DFT results

Sn3Si2GeC6 (Cm, no. 8) by PW91 -> calculated band gap 1.07 eV
ZrSiC2 (P63mc, no. 186), (10-10) surface plane, thickness t = 8.5 Å by DFT-PBEsol -> calculated band gap 0.22 eV